{"compound": "sapphire (alumina)", "system": "point defect Hf_{Al}, charge 0, spin 1/2, about C3 symmetry, nucleus: Al with 6 O at 1.86 to 2.00 Å, 2.78 Å from the atom with the most spin", "method": "DD-PBE0 on HSE06 geometries", "remark": "the isotropic part lacks core polarization", "²⁷Al Fermi contact coupling A_iso [MHz]": -5.92, "b(²⁷Al) = (A∥ − A_iso)/2 [MHz]": 1.09}